First-principles data

compound, symmetry, method, modulus of rigidity (G) [GPa], Young's modulus E [GPa], Poisson's coefficient ν, crystallographic density D_x [g/cm³], inverse volume compressibility [GPa], universal anisotropy index A^U
Chevrel-phase Mo6S8Sm, -, DFT (r2SCAN), 48.6, 124, 0.28, 5.91, 89.5, 0.89
Mg7Zn2, P-3m1, DFT (r2SCAN), 13.2, 36.1, 0.36, 2.75, 44.4, 3.9
C10H8N2O, P-1, r2SCAN+rVV10, 4.4, 11.7, 0.33, 1.39, 10.9, 4.7
AuPdPtSc, I-4m2, DFT (r2SCAN), 65.5, 174, 0.33, 13.7, 168, 0.60
Al2B28In, P1, DFT (r2SCAN), 177, 405, 0.14, 3.17, 188, 0.24
Cr5MoV4, P4/mmm, DFT (r2SCAN), 68.2, 177, 0.30, 7.19, 148, 1.0
Nb2PtV, P42/mmc, DFT (r2SCAN), 98.7, 254, 0.29, 10.9, 201, 0.43
Ag2Ca8Rh, C2/m, DFT (r2SCAN), 9.1, 24.2, 0.32, 2.86, 22.4, 1.7
PtSc6Sn2, P-62m, DFT (r2SCAN), 26.3, 70.9, 0.35, 5.70, 76.7, 6.2
Au4Ca3In, R-3m, DFT (r2SCAN), 15.3, 42.3, 0.38, 9.44, 60.3, 1.1
Sr2MgRh4Bi3, P-4m2, DFT (r2SCAN), 24.5, 67.3, 0.37, 8.95, 85.3, 0.41
BNaPt3, P6/mmm, DFT (r2SCAN), 41.7, 116, 0.39, 13.9, 172, 8.1